{"compound": "C15 Cr2Zr", "space_group": "Fd-3m", "system": "(331) surface plane, nonmagnetic calculation", "method": "PBEsol", "WF [eV]": 3.7}
{"compound": "palladium oxide (PdO2)", "space_group": "Pa-3", "system": "(210) surface plane", "method": "r2SCAN+rVV10", "WF [eV]": 6.7}